Calculated properties

Formula; Space group; Case; Method; Remark; Calculated lowest direct bandgap [eV]
Bi2Mg2Sr; I4/mmm; (001) plane strained biaxially by +2%, remaining dimensions unchanged; GW (G₀W₀@r2SCAN); doubtful: the step to a band edge, which was taken from another method's bands, may not hold here; 0.534
Sn2O3; R-3; -; ωB97X; -; 7.803
GaLuO3; R32; -; r²SCAN; -; 3.762
ordered In0.5Ga0.25Al0.25Sb; Pmm2; -; HSE; -; 0.749